formula & space group & theory & lightness (L*) & CIELAB red-green coordinate a* & b* & colour coordinate C* (CIELAB) \\
\hline
Ni8In2As & P4/mmm & DFT-r2SCAN & 82 & 1 & 9 & 9 \\